Simulation summary

The Cd_Zn defect in Zn4PdHf in P6/mmm, No. 191 (substitution level 1/24) was studied in r2SCAN, where its DOS within ~0.4 eV of EF equals 0.316 states/eV per atom. Within r2SCAN, Zn3Pt2Ge2 in P6_3/mmc, No. 194 is found to have a DOS within ~0.4 eV of EF of 0.267 states/eV per atom. The As_Mn defect in L21 Co2MnGe (x_As = 25%) was studied in r2SCAN, where its DOS within ~0.4 eV of EF equals 0.311 states/eV per atom, its spin polarization ratio near the Fermi energy equals 57.40 %, its net spin magnetisation per cell equals 18.13 μ_B and its largest atomic spin magnetic moment equals 3.448 μ_B. The Lu_Nb defect in body-centered cubic niobium metal (substitution level 1/32) was studied in PBEsol, where its DOS within ~0.4 eV of EF equals 1.418 states/eV per atom.